Computed values

formula, symmetry, case, theory, remark, result
cubic MgSe4Zn3, "P-43m, no. 215", "yttrium dopant on a zinc site (Y_Zn), ordered alloy", DD-RSH-CAM + a hydrogenic model with r²SCAN's band mass, this method missed its lab check, (0/1+) charge transition level above the VBM 3.34 eV; donor ionization energy (0/1+) 0.03 eV
rhombohedral lanthanum aluminum oxide, "R-3c, no. 167", boron dopant on an oxygen site (B_O), DD-RSH-CAM, r2SCAN misplaces the host's 4f levels; an unsure finite-size correction; the host's gap may be too wide, (3+/5+) charge transition level above the VBM 3.76 eV; (3+/5+) charge transition level below the CBM 2.65 eV
cubic S3SeZn4, "P-43m, no. 215", "hydrogen dopant on a sulfur site (H_S), ordered alloy", HSE06, the host's gap may be too narrow; this method missed its lab check, (1−/1+) charge transition level above the VBM 2.22 eV; (1−/1+) charge transition level below the CBM 0.81 eV
Dy2O3, Ia-3, interstitial Ti, r²SCAN with HSE06 band edges, a lower state may be missing; less sure for a partly filled d or f shell; an unsure finite-size correction; the host's gap may be too narrow, (3+/4+) charge transition level above the VBM 2.59 eV; (3+/4+) charge transition level below the CBM 2.87 eV; (2+/3+) charge transition level above the VBM 2.93 eV; (2+/3+) charge transition level below the CBM 2.52 eV
interstitial Fe inside the layer of free-standing monolayer InSe, -, -, rev-vdW-DF2, its charges may be different centres; such values missed their lab check, (1+/2+) charge transition level above the VBM -0.51 eV; (1+/2+) charge transition level below the CBM 1.97 eV; position of the +2/+1 defect transition level relative to E_vac -6.66 eV
3C-carborundum, "F-43m, no. 216", "magnesium dopant on a silicon site (Mg_Si), net spin moment: 3 μB for charge +1, 2 μB for charge 0", HISS, this method missed its lab check, (0/1+) charge transition level above the VBM 0.68 eV; donor ionization energy (0/1+) 2.07 eV
Mg on B's site beside a vacancy of N in free-standing monolayer h-BN, -, -, rev-vdW-DF2, such values missed their lab check, (0/1+) charge transition level above the VBM -0.40 eV; position of the +1/0 defect transition level relative to E_vac -6.38 eV; acceptor ionization energy (1−/0) 3.59 eV; position of the 0/-1 defect transition level relative to E_vac -2.38 eV
tetragonal SrTiO3, I4/mcm, "Ru on Ti's site, net spin 3 μB at charge +1 and 2 μB at charge 0", HSE06, depends on the cell's size; may include a distortion of the host itself, (0/1+) charge transition level above the VBM 1.89 eV; donor ionization energy (0/1+) 1.46 eV
rhombohedral YOF, R-3m, Pd on Y's site, HSE06, less sure for a partly filled d or f shell; a charge may not be stable; the host's gap may be too narrow, (0/1+) charge transition level above the VBM 1.35 eV; donor ionization energy (0/1+) 5.29 eV; acceptor ionization energy (1−/0) 1.57 eV; (1−/0) charge transition level below the CBM 5.07 eV
tetragonal Al2AsSb, "P-4m2, no. 115", "zirconium dopant on an aluminum site (Zr_Al), ordered alloy", HSE06, "spin-orbit coupling matters here, and is left out; less sure for a partly filled d or f shell; this method missed its lab check", (0/1+) charge transition level above the VBM 0.93 eV; donor ionization energy (0/1+) 0.41 eV
tetragonal BaTiO3, P4mm, Na on Ti's site, HSE06, the perfect host is probably unstable at 0 K; the host's gap is unsure, (3−/1+) charge transition level above the VBM 0.69 eV; (3−/1+) charge transition level below the CBM 2.66 eV
Nb on Mo's site beside O on Te's site in free-standing monolayer 2H-MoTe2, -, -, dielectric-dependent range-separated hybrid r²SCAN, such values missed their lab check, (0/1+) charge transition level above the VBM 0.00 eV; donor ionization energy (0/1+) 1.91 eV; position of the +1/0 defect transition level relative to E_vac -5.40 eV; acceptor ionization energy (1−/0) 0.79 eV; (1−/0) charge transition level below the CBM 1.11 eV; position of the 0/-1 defect transition level relative to E_vac -4.60 eV